First-principles data

compound; symmetry; method; crystallographic density Dx [g/cc]; E_coh per atom [eV atom⁻¹]; DOS at EF [per eV per atom]
Nb₂NiOs₅ intermetallic; P4/mmm, #123; r²SCAN; 17.16; 7.39; 0.86